First-principles data

| crystal | case | theory | remark | enthalpy at 298 K relative to the separated reactants [kJ/mol] |
|---|---|---|---|---|
| reactant complex of the gas-phase ligand exchange WOCl4 + SiH3N(CH3)2 → WO(N(CH3)2)Cl3 + SiH3Cl | 2S+1 = 1 | PBE0-D3(BJ)//ωB97X-D3(BJ) | not checked against measurements | -57.2 |